Simulation summary

formula; symmetry; case; functional; remark; result
RuCo8; I4/mmm, tetragonal; -; SevenNet-l3i5 (machine-learned potential); -; "modulus of rigidity (Hill average) 77.59 GPa; polycrystalline Young's modulus (Hill) 199.7 GPa; elastic stiffness constant C11 291.9 GPa; elastic stiffness constant C12 36.71 GPa; elastic stiffness constant C13 140.0 GPa; elastic stiffness constant C33 188.7 GPa"
AgBi2F8; C2/m, monoclinic; -; DFT-PBEsol; -; lowest zone-centre optic mode frequency (negative when imaginary) 67.80 cm^-1
Co2PdPtMn8; C2/m, monoclinic; on the lattice of Co2PdPtNi8; DFT-PBEsol; doubtful; "N(E) within ~0.4 eV of EF 1.050 states/eV per atom; DOS spin polarization near EF -0.74 %; maximum atom-resolved spin moment 1.988 Bohr magnetons"
Co3PtNi2; P3m1, trigonal; -; DFT-PBEsol; -; ΔHf 0.05 eV/atom
YNi2TaO6; R3, rhombohedral; -; DFT-HSE06; -; bulk modulus K 169 GPa
Nb6C5As; P-31m, trigonal; -; LDA (VWN); -; N(E) within ~0.4 eV of EF 0.494 states/eV per atom
NaLiRaSnSe4; I-4, tetragonal; -1.6% biaxial strain in the (001) plane; DFT-r2SCAN; -; "onset energy of strong light absorption (abs. coeff. 10/μm) 2.984 eV; reflectivity R(λ = 589 nm) 19.03 %; refractive index n (λ = 589 nm) 2.548; imaginary refractive index (589 nm) 0.000; refractive index n (λ = 193 nm) 1.966; imaginary refractive index (193 nm) 1.696"
Al8PAs3Sb4; C2, monoclinic; -1.5% uniaxial strain along [010]; DFT-r2SCAN; -; average electron effective mass 0.34 m_0
LaAuGa6; P4/mmm, tetragonal; -; DFT-r2SCAN; -; "unit-cell parameter a 4.516 Å; c lattice constant 7.713 Å; mass density 7.962 g/cm^3; nearest-neighbor distance averaged over all atoms 2.654 Å; minimum distance from La to its nearest neighbors 3.363 Å; longest La bond length in the first coordination shell 3.416 Å"
Ti3Pt2NiSi3; P3m1, trigonal; -1% uniaxial strain along [11-20]; PET-OMat-S (machine-learned potential); -; "strain energy per atom 0.993 meV per atom; uniaxial stress (+ tensile, − compressive) -1.955 GPa"
CuLi8; I4/mmm, tetragonal; -; PET-OMat-S (machine-learned potential); -; bulk modulus K 18 GPa
K2CdSi; Cmcm; -; SCAN; doubtful: it includes the strain energy of another functional's geometry; ΔHf -0.08 eV/atom
NiAlGe; F-43m, cubic; -; DFT-r2SCAN; -; volume 14.5 Å3/atom
Sc4IrCoAu2; R-3m; -; MACE-MPA-0 (machine-learned potential); -; ΔHf -0.69 eV/atom
NbV5C2As2; Amm2; -; vdW-DF2; doubtful; N(E) within ~0.2 eV of EF 0.740 states/eV per atom
C3H5AuClN; P21/m, monoclinic; at 0.5 GPa; r2SCAN+D3(BJ); without LO-TO splitting; highest-frequency Γ mode without LO–TO splitting 3147 cm^-1